PBE0-D3(BJ)//ωB97X-D3(BJ) predicts that dissociative electron attachment to gas-phase FeI(CO) yielding Fe(CO)⁻ + I (remark: not checked against measurements) has a 0 K thermochemical limit for the reaction of 2.85 eV.
ωB97M-V//ωB97X-D3(BJ) gives the gas-phase dissociative electron attachment e⁻ + Rh(MeCp)2 → Rh(MeCp)⁻ + MeCp (remark: not checked against measurements) a 0 K thermochemical limit for the reaction of 3.22 eV.
B2GP-PLYP-D3(BJ)//ωB97X-D3(BJ) predicts that electron-attachment-induced CO loss from gas-phase MnH(CO)₂ giving MnH(CO)⁻ (remark: not checked against measurements; a ground state's spin is unsure; spin-contaminated) has a 0 K thermochemical limit for the reaction of 0.11 eV.
PBE0-D3(BJ)//ωB97X-D3(BJ) predicts that the gas-phase dissociative electron attachment e⁻ + CF3CHFCF3 → i-C3F7⁻ + H (parent molecule: 1,1,1,2,3,3,3-heptafluoropropane) (remark: not checked against measurements) has a 0 K thermochemical limit for the reaction of 1.79 eV.
CCSD(T)//ωB97X-D3(BJ) gives C⁻ formation from gas-phase CN by electron attachment with loss of atomic N (parent molecule: cyano radical) (remark: not checked against measurements) a 0 K thermochemical limit for the reaction of 6.30 eV.
B2GP-PLYP-D3(BJ)//ωB97X-D3(BJ) gives the gas-phase ion-pair formation e⁻ + AlMe2(NMe3) → AlMe(NMe3)⁺ + CH3⁻ + e⁻ (remark: not checked against measurements) a 0 K thermochemical limit for the reaction of 8.20 eV.
B2GP-PLYP-D3(BJ)//ωB97X-D3(BJ) predicts that electron-attachment-induced OH loss from gas-phase PH₂(OH) giving PH₂⁻ (remark: not checked against measurements) has a 0 K thermochemical limit for the reaction of 2.60 eV.
B2GP-PLYP-D3(BJ)//ωB97X-D3(BJ) predicts that O⁺ fragment ion production via e⁻ + Ge(O)H → GeH + O⁺ + 2e⁻ in the gas phase (remark: not checked against measurements) has a 0 K thermochemical limit for the reaction of 18.11 eV.
ωB97M-V//ωB97X-D3(BJ) gives the gas-phase dissociative ionization e⁻ + CH2SiMe3 → SiMe3⁺ + CH2 + 2 e⁻ (parent molecule: trimethylsilylmethyl radical) (remark: not checked against measurements) a 0 K thermochemical limit for the reaction of 10.48 eV.
ωB97M-V//ωB97X-D3(BJ) predicts that the gas-phase ion-pair formation e⁻ + WH2F4 → WHF4⁺ + H⁻ + e⁻ (remark: not checked against measurements) has a 0 K thermochemical limit for the reaction of 10.30 eV.
ωB97M-V//ωB97X-D3(BJ) predicts that the gas-phase ion-pair formation e⁻ + MoOCl(OEt) → MoCl(OEt)⁺ + O⁻ + e⁻ (remark: not checked against measurements) has a 0 K thermochemical limit for the reaction of 12.49 eV.
B2GP-PLYP-D3(BJ)//ωB97X-D3(BJ) predicts that the gas-phase dissociative electron attachment e⁻ + Si(OMe)3(O2CH) → Si(OMe)2(O2CH) + OCH3⁻ (remark: not checked against measurements) has a 0 K thermochemical limit for the reaction of 3.56 eV.
CCSD(T)//ωB97X-D3(BJ) predicts that the gas-phase dissociative ionization e⁻ + Ni(CO)2(NH3) → Ni(CO)2 + NH3⁺ + 2 e⁻ (remark: not checked against measurements) has a 0 K thermochemical limit for the reaction of 11.21 eV.
CCSD(T)//ωB97X-D3(BJ) gives the dissociative attachment process e + OsO₂F → F⁻ + OsO₂ in the gas phase (remark: not checked against measurements; some of this molecule's thresholds have a large triples correction) a 0 K thermochemical limit for the reaction of 1.63 eV.
r2SCAN-D4//ωB97X-D3(BJ) gives the gas-phase ion-pair formation e⁻ + ScCl2(NHMe) → ScCl(NHMe)⁺ + Cl⁻ + e⁻ (remark: not checked against measurements) a 0 K thermochemical limit for the reaction of 7.91 eV.
PBE0-D3(BJ)//ωB97X-D3(BJ) gives the gas-phase dissociative ionization e⁻ + 1,2,4,5-C6H2F4 → C6HF4⁺ (SMILES Fc1[c]c(F)c(F)cc1F) + H + 2 e⁻ (parent molecule: 1,2,4,5-tetrafluorobenzene) (remark: a ground state's spin is unsure) a 0 K thermochemical limit for the reaction of 14.15 eV.